1. wurtzite ZnO alloyed with Na and B at 25% and 25% of the cation sites, respectively, stress-free, one quasi-random Zn24Na12B12O48 cell, single domain: r²SCAN+rVV10 (remark: this method missed its lab check) piezoelectric constant d33,f of a clamped film (along c) 9.88 pm/V
2. polar orthorhombic (Pca21) HfO2 with Sc on 6.25% of the cation sites and P on 6.25% of the cation sites, stress-free, one quasi-random Hf28Sc2P2O64 cell, single domain, axis 1 the long one and 3 along the polarization as counted from fluorite: r²SCAN (remark: not checked against measurements) piezoelectric constant d33,f of a clamped film (along c) -3.81 pm/V
3. wurtzite GaN alloyed with Mg and Hf at 16.7% and 16.7% of the cation sites, respectively, (0001) film at 0% biaxial strain, one quasi-random Ga32Mg8Hf8N48 cell, single domain: LDA (remark: the same calculation in r2SCAN+rVV10 missed its lab check) piezoelectric constant d33,f of a clamped film (along its normal) 6.87 pm/V